Calculated properties

amorphous InGaZnO4 of low density (4.75 g/cm³), O atom (bonded to 2 In and 2 Zn; 2.77 Å from the defect) at an O vacancy holding two H (charge 0; as two H on metals; the missing O was bonded to 2 In, 1 Ga and 1 Zn; nearest metals Zn at 2.0 Å, Ga at 2.4 Å, In at 2.5 Å, In at 2.5 Å and Ga at 3.3 Å); r2SCAN (remark: not checked against measurements; a learned potential made the glass; with the core hole its sign may differ); initial-state contribution to the O 1s binding energy shift from the average over O atoms in the defect-free film -0.45 eV; initial-state ΔBE(O 1s) vs. the same atom without the defect 0.07 eV